{"compound": "1T-ZrS2 (0001)", "system": "outermost layer S, subsurface Zr", "method": "r2SCAN+rVV10", "cleavage energy [meV/Å²]": 19.1, "average surface stress (fxx + fyy)/2 (positive in tension) [N/m]": -0.1}
{"compound": "CsCl-type IrGa (111)", "system": "outermost layer a half-occupied layer of Ir, subsurface Ga", "method": "DFT (r2SCAN)", "electron work function [eV]": 5.0}
{"compound": "NaDySe2", "space_group": "R-3m, rhombohedral", "system": "nitrogen-on-selenium substitution", "method": "r2SCAN+rVV10 with HSE06 band edges", "remark": "further charges may be stable", "unpaired electron count at charge 0": 1, "unpaired electron count at charge -1": 0.00}
{"compound": "melilite-type Ba2MgGe2O7 (101)", "system": "outermost layer O (out of GeO), subsurface Ba, 2 O, Ge (out of GeO) and MgO, from the bulk band edges", "method": "hybrid DFT (HSE06)", "E_vac − E_CBM [eV]": 1.4}